First-principles data

According to HSE06, tetragonal K2TiWN4 (I-4) has a calculated band gap of 2.96 eV.

According to optB88-vdW, WTlOBr4 (C2/m) (-0.8% biaxial strain in the (100) plane) has a calculated band gap of 0.00 eV.

According to LDA+SOC, tetragonal MgPt5P (P4/mmm) has a calculated band gap of 0.00 eV.

According to HSE12, monoclinic CuV2Te4 (C2/m) has a calculated band gap of 0.00 eV.